Computed values

Q: What does HSE06 give for a neutral V vacancy (6-fold site) in V11W2 (R-3m) (52-atom cell, W-rich) (remark: doubtful: it includes the strain energy of another functional's geometry)?
A: The formation energy is 2.8 eV.

Q: What does TM give for the ThCrS₃(001) surface (Pnma) (t_film = 11.7 Å) (remark: not the ground state)?
A: The magnetization M is 0.6 μB/atom.

Task: estimate the PBEsol result for Y₅PtAu₄ (P4/mmm).
Answer: lowest zone-center optical phonon frequency (negative if imaginary) 32.77 cm⁻¹

Q: What does r2SCAN+rVV10 give for the (001) surface of TiVO4 (Pmma) (9.4 Å film) (remark: doubtful: it includes the strain energy of another functional's geometry)?
A: The surface energy per unit area is 1.7 J m-2.

Q: What does PBEsol give for CeCoSb2 (P4/nmm)?
A: The length of lattice vector a is 4.315 angstrom, the unit-cell edge length c is 9.361 angstrom, the calculated density is 8.434 g/cm^3, the mean nearest-neighbour (NN) spacing is 2.803 angstrom and the closest atom–atom distance is 2.548 angstrom.

Q: What does LDA give for the Pb₅S₃Te₂(010) surface (R-3m) (t_film = 8.7 Å) (remark: doubtful: it includes the strain energy of another functional's geometry)?
A: The surface energy per unit area is 0.4 J m-2.

Task: estimate the r2SCAN result for ErS (erbium monosulfide) (Fm-3m) (remark: not the ground state).
Answer: density of states within about 0.2 eV of the Fermi energy 3.398 states/eV per atom, avg. Fermi velocity vF 0.727 10⁵ m/s, spin polarization near the Fermi level -93.11 % and maximum spin magnetic moment on a single atom 2.461 μ_B

Task: estimate the PBEsol result for Na₂HgF₄ (C2/m).
Answer: bulk modulus B0 45 GPa

Q: What does r2SCAN+rVV10 give for Se substituting for C (SeC) (site 4 of 4) in 8H-silicon carbide (P6₃mc) (doped with 12.5% selenium) (remark: doubtful)?
A: The total spin moment ms of the cell is 0.246 μ_B and the maximum spin magnetic moment on a single atom is 0.134 μ_B.

In the lab, undoped TiO2 (anatase, I41/amd) shows a band gap of 3.29 eV.
Task: estimate the DD-r2SCANH result for Y substituting for Ti (YTi) in ramsdellite titanium dioxide (1 in every 8 substituted).
Answer: theoretical widest band gap in the vicinity of the Fermi level 3.161 eV, theoretical energy separation between the highest filled and lowest empty states 3.161 eV, total spin moment ms of the cell 1 μ_B and maximum spin magnetic moment on a single atom 0.807 μ_B

Q: What does HSE06 give for the (010) surface of BaCu2Al (Pmmn) (10.4 Å film)?
A: The theoretical energy gap is 0.0 eV.

Task: estimate the HSE06@PBE result for Al₂GaP₂As (Imm2).
Answer: theoretical min. direct gap 2.360 eV

Q: What does HSE06 give for the In₁₀Sn₄Bi(100) surface (I4/m) (t_film = 11.2 Å)?
A: The E_vac − EF is 4.1 eV.

Q: What does HSE06 give for V4Mo2MnFe (Pmm2)?
A: The theoretical energy gap is 0.0 eV.

Q: What does BEEF-vdW give for PbCuF₄ (C2/m)?
A: The magnetization M is 0.2 μB/atom.

Q: What does SevenNet-l3i5+D3(BJ) (machine-learned potential) give for a neutral As vacancy (next to 4 In) in In5Ga3As8 (P3m1) (32-atom cell, from the pure elements)?
A: The formation energy is 1.6 eV.

Task: estimate the r2SCAN result for GaAl2BAs4 (R3m).
Answer: length of lattice vector a 3.871 angstrom and unit-cell edge length c 38.12 angstrom

Q: What does r2SCAN give for Lu substituting for Hf in HfTaSe2Te2 (P2/m) (1 in 4)?
A: The density of states within about 0.4 eV of the Fermi energy is 0.376 states/eV per atom.

Q: What does PBEsol give for Ge substituting for Bi (GeBi) in NaMnBi (P4/nmm) (1 in every 8 substituted)?
A: The substitution energy is 0.3 eV.

Task: estimate the LDA result for the Ca₃Ag₂Zn(101) surface (P4/mmm) (t_film = 3.4 Å).
Answer: E_vac − EF 2.3 eV

Q: What does r2SCAN give for Li substituting for Al in B2 RuAl (Pm-3m) (1 in 16)?
A: The length of lattice vector a is 2.979 angstrom, the average distance from the dopant site to its 8 nearest neighbors is 2.581 angstrom and the change in average atomic volume is -0.339 %.

Task: estimate the r2SCAN result for a neutral native P interstitial (Pᵢ) in Y₂Pt₆P (C2/m) (supercell of 36 atoms).
Answer: maximum host-atom displacement 0.358 angstrom

Task: estimate the r2SCAN result for a neutral In vacancy defect (VIn) in YNi₄In (F-43m) (supercell of 24 atoms).
Answer: avg. 1NN radial relaxation around the defect (+ outward, − inward) -0.009 angstrom and maximum host-atom displacement 0.327 angstrom

Task: estimate the r2SCAN result for the CoCuAl₂(110) surface (Fm-3m) (t_film = 10.2 Å).
Answer: density of states within about 0.2 eV of the Fermi energy 0.576 states/eV per atom